Computed values

At the r²SCAN+rVV10 level, Zn3BeSe4 in P-43m shows a lowest optical vibration at Γ of 73 cm⁻¹, a highest vibration at Γ, with the longitudinal shift of 477 cm⁻¹ and a polar coupling factor 1/ε∞ − 1/ε0 of 0.0500.
According to HSE06, K2ZrF6 in C2/c has a calculated least direct gap of 8.04 eV.